First-principles data

[MACE-MPA-0 (machine-learned potential)] rhombohedral Ag₃Ni₂ in R3̄m: G_H = 40.27 GPa, VRH Young's modulus = 107.7 GPa, c11 = 187.1 GPa, c12 = 89.12 GPa, c13 = 65.14 GPa, c33 = 181.8 GPa
[r2SCAN] SrCa2O3 in P-3m1, at 6 GPa: lowest q = 0 optical phonon frequency ν_opt (minus sign if imaginary) = 131.5 cm^-1, relative permittivity ε_r (electronic contribution, averaged over directions) = 3.566, orientationally averaged refractive index in the long-wavelength limit = 1.888, birefringence (n_e − n_o) = 0.001
[r2SCAN] trigonal CdLiCsS₂ in P3m1: formation energy from the elements = -1.21 eV/atom
[MS-PBEl] hexagonal Au₂Nb in P6/mmm: density of states N(E) averaged over approximately E_F ± 0.2 eV = 0.301 states/eV per atom, mean Fermi speed = 6.653 10⁵ m/s
[optB88-vdW] monoclinic GaInI₆ in C2: V/N = 39.3 Å3/atom
[vdW-DF-cx] tetragonal InCuCl₄ in I4̄: effective mass of electrons = 0.49 m_e
[optB88-vdW] TaHfC2 in R3m: density of states N(E) averaged over approximately E_F ± 0.2 eV = 0.433 states/eV per atom, mean Fermi speed = 3.945 10⁵ m/s
[MACE-MPA-0 (machine-learned potential)] delafossite CuAlO2 in R-3m: lowest q = 0 optical phonon frequency ν_opt (minus sign if imaginary) = 149.1 cm^-1
[r2SCAN] orthorhombic SnPt₂Ba₂SbGe₄ in Amm2 (remark: doubtful: the average over energy may be far from the value at the Fermi level itself, and can even change the other way): density of states N(E) averaged over approximately E_F ± 0.4 eV = 0.322 states/eV per atom
[PBEsol] trigonal LaAg₂As₂ in P3̄m1: c33 = 113.2 GPa, c44 = 12.42 GPa, orientationally averaged unscreened plasma frequency = 4.309 eV, free-carrier plasma energy in the ab plane = 4.275 eV, c-axis Drude plasma frequency = 4.375 eV, product of resistivity and electron mean free path, averaged over directions = 14.52 10⁻¹⁶ Ω m²
[PBEsol] tetragonal RuNb₂Ta₂ in I4/mmm: V/N = 16.6 Å3/atom
[PET-OMat-S (machine-learned potential)] trigonal Be₂BaP₂ in P3̄m1: formation energy from the elements = -0.59 eV/atom
[AFQMC] tetragonal MoAgLiO₄ in I4̄: atomization energy per atom = 4.834 eV/atom
[r2SCAN] tetragonal Hg₃BeTe₄ in I4̄2m (remark: without LO-TO splitting): highest phonon wavenumber at q = 0 (without LO–TO splitting) = 409 cm^-1
[AM05] trigonal LaNaTe₂ in P3̄m1: harmonic average of the effective mass of holes over crystal directions = 0.447 m_e
[LDA] monoclinic Sb₂STeSe in P2/m: bulk modulus B_0 = 42 GPa
[MACE-MPA-0 (machine-learned potential)] AuInTe2 in R3m: V/N = 35.6 Å3/atom
[PBEsol] orthorhombic WNbSiP in Imm2: density of states N(E) averaged over approximately E_F ± 0.2 eV = 0.168 states/eV per atom, mean Fermi speed = 3.757 10⁵ m/s, G_H = 114.8 GPa, VRH Young's modulus = 292.4 GPa, orientationally averaged unscreened plasma frequency = 2.102 eV, product of resistivity and electron mean free path, averaged over directions = 58.43 10⁻¹⁶ Ω m²
[AFQMC] CsRb2KS2 in P-4m2: atomization energy per atom = 2.735 eV/atom
[OFR2] rhombohedral WMoTa₂C₃ in R3m: density of states N(E) averaged over approximately E_F ± 0.2 eV = 0.476 states/eV per atom
[r2SCAN] monoclinic Zn₂Sb₂O₇ in C2/m: average nearest-neighbor distance around Zn (CN = 6) = 2.232 Å
[PBEsol] orthorhombic HfPb₂OS₃ in Immm, lattice parameters set to Ba₂HfOS₃ values (remark: doubtful: two programs disagree under PBEsol; without LO-TO splitting): highest phonon wavenumber at q = 0 (without LO–TO splitting) = 365 cm^-1
[BLYP] cubic AlY₃N in Pm3̄m, under biaxial strain of +1.6% in the (111) plane: density of states N(E) averaged over approximately E_F ± 0.2 eV = 0.438 states/eV per atom, E_strain = 6.254 meV atom⁻¹, mean in-plane normal stress in the tension-positive convention = 2.653 GPa
[vdW-DF] orthorhombic ZrMg₂O₄ in Imma: formation energy from the elements = -3.30 eV/atom